First-principles data

Within r²SCAN, Ag substituting for Ir (6-fold site) in Sc₄Ir₇Ge₆ (Im3̄m) (14.3% Ag) is found to have an a of 8.235 angstrom, an average distance from the dopant site to its 6 nearest neighbors of 2.659 angstrom and a relative variation of the volume per atom of 3.302 %. Within HSE06, a (100) slab of Tl₂PtCl₅Br (I4mm) (6.9 Å film) is found to have an IP of 7.67 eV. ordered Sn₀.₁₂₅Ge₀.₇₅Si₀.₁₂₅ (Cm) was studied in r²SCAN, where its a equals 26.70 angstrom, its lattice constant b equals 4.073 angstrom and its unit-cell parameter c equals 7.059 angstrom. IrPTe (Pmn21) was studied in PBEsol, where its compression modulus equals 164 GPa. Hg substituting for In in In2Ge2O7 (Fd-3m) (1 in 8) was studied in r²SCAN, where its a equals 9.772 angstrom, its average distance from the dopant site to its 2 nearest neighbors equals 2.225 angstrom and its relative variation of the volume per atom equals 1.036 %. ZrPtSi (P6₃mc) was studied in r2SCAN+rVV10, where its D(E) averaged from about 0.4 eV below to about 0.4 eV above EF equals 0.241 states/eV per atom. La4SbSe2S (Imma) was studied in HSE06, where its theoretical band gap equals 0.00 eV. Within r²SCAN, neutral antisite W on the Se sublattice (site 2 of 3) in WSn₃S₅Se₃ (Cm) (24-atom cell) is found to have an average outward breathing displacement of the defect's nearest neighbours of 0.024 angstrom and a displacement d_max of the most displaced host atom of 0.209 angstrom. Fe4Al3 (I4/mmm) was studied in LDA, where its D(E) averaged from about 0.2 eV below to about 0.2 eV above EF equals 0.536 states/eV per atom, its spin polarisation of the electronic states near the Fermi level equals -10.24 % and its largest atomic spin magnetic moment equals 2.374 μ_B. CaScB₄ (P6/mmm) was studied in SCAN+rVV10 (remark: doubtful: it includes the strain energy of another functional's geometry), where its E_f equals -0.55 eV/atom. Within r²SCAN, a (010) slab of ScHfGe₄ (Amm2) (7.6 Å film) is found to have a vacuum work function of 4.50 eV. Within HSE06, a neutral O interstitial defect in La₂Ni (C2/m) (30-atom cell) is found to have a D(E) averaged from about 0.4 eV below to about 0.4 eV above EF of 0.873 states/eV per atom. Within PBEsol, ordered InP₀.₅As₀.₅ (Pmn2₁) is found to have a volume per atom of 26.8 A^3/atom. A (101̄1) slab of Ti₄Ir₂Co (R3̄m) (10.9 Å film) was studied in r²SCAN (remark: doubtful), where its average nearest-neighbor distance ⟨dNN⟩ equals 2.525 angstrom, its separation of the film's two opposite outermost atomic planes equals 9.950 angstrom and its minimum nearest-neighbour distance equals 2.392 angstrom. Within HSE06, O substituting for N in MgLa₄N (P1̄) (1 in 6) is found to have a D(E) averaged from about 0.4 eV below to about 0.4 eV above EF of 0.820 states/eV per atom. Within MACE-MPA-0 (machine-learned potential), a (112̄0) slab of NiAgAl₃ (R3m) (4.2 Å film) (remark: doubtful: the cells may differ in a second way, such as a distortion that only some of them made, so their differences needn't come from the stated change) is found to have a surface formation energy of 1.08 J m⁻².